First-principles data

According to HSE06, NbRh2 (Cmmm) has a B0 of 270 GPa.